Mn-doped antipolar orthorhombic Pbca ZrO₂ with 6.25% Mn on the cation sites and 3.12% charge-compensating O vacancies on the O sites, stress-free, one quasi-random Zr30Mn2O62 cell by r²SCAN+rVV10 (remark: not checked against measurements) → energy relative to the polar Pca21 phase -11.5 meV per formula unit
B + Br system (two neutral atoms in free space), lowest electronic state found, classical scattering by the repulsive part of the potential, by centre-of-mass energy by scalar-relativistic ωB97M-V (remark: not checked against measurements) → momentum-transfer cross section (at 100 eV) 2.36 Å², momentum-transfer cross section (at 300 eV) 1.25 Å², momentum-transfer cross section (at 1000 eV) 0.552 Å², momentum-transfer cross section (at 3000 eV) 0.221 Å²
gas-phase dissociative electron attachment e⁻ + GaMe3(NH3) → GaMe2(NH3) + CH3⁻ by ωB97M-V//ωB97X-D3(BJ) (remark: not checked against measurements) → thermochemical threshold energy at 0 K 3.30 eV
aqueous half-reaction [VO2Cl2(OH)]²⁻ + H⁺ + e⁻ ⇌ [VOCl2(OH)2]²⁻ by r²SCAN-D4/SMD//B3LYP-D4 with no outer waters (remark: the same calculation in ωB97M-V/SMD missed its lab check; the method's mean absolute error on like measurements is 0.26 V) → standard reduction potential vs SHE 0.32 V
hexagonal ruthenium (space group No. 194), silver on a ruthenium site at a coherent twin boundary (CTB) on (101̄2) by RPBE on r²SCAN geometries (remark: not checked against measurements; the reference site may not be converged) → segregation energy (on the tighter site in the fault plane, negative if bound) 0.123 eV, segregation energy (on the lowest site near the fault, negative if bound) -0.516 eV
clean W(110) surface, reaction [CH2O]* + Hf(MeCp)2Me(OMe) → Me* + [CH2O]Hf(MeCp)2(OMe)* (Hf(MeCp)2Me(OMe) = methoxo(methyl)bis(methylcyclopentadienyl)hafnium) at a full inhibitor layer of trimethoxy(propyl)silane (bound by Si(nPr)(OMe)3 → SiC5H13O2* + CH2O* + ½ H2; 2.0 per nm²), 1.48 nm² cell, gas at 10 Pa by transition-state theory on rev-vdW-DF2//r²SCAN+rVV10 (remark: not checked against measurements; from a constrained structure, not a true saddle; the product can fall back, so it assumes a further step that takes 1 s; with estimated vibrations) → log10 of the net rate per site in s⁻¹, ignoring competing reactions (150 °C) -17.3, log10 of the net rate per site in s⁻¹, ignoring competing reactions (250 °C) -17.2, log10 of the net rate per site in s⁻¹, ignoring competing reactions (350 °C) -17.2
clean Cu(111) surface, band of the Cu-S stretch of S bonded to C and two Cu (mixed with the skeletal bend at S bonded to C and two Cu; skeletal bend at CH2 bonded to C and S; one mode per cell) at the reacting site after the step EtSH → SEt* + H* (EtSH dissociates at a bond to H), 0.9 nm² cell by rev-vdW-DF2 (remark: not checked against measurements; the product may have lower forms) → infrared intensity (per cell, field normal to the surface) 1.6 km/mol
TiSi2 (space group Fddd), Zr on Si's site, with a the shortest axis and c the longest by r2SCAN (remark: not checked against measurements) → formation energy relative to that of Zr's most stable site (extreme Ti-rich limit, where a native defect costs no energy) 0.24 eV, formation energy relative to that of Zr's most stable site (extreme Si-rich limit, where a native defect costs no energy) 5.73 eV, formation energy relative to that of Zr's most stable site (chemical potentials midway between their two extremes) 2.98 eV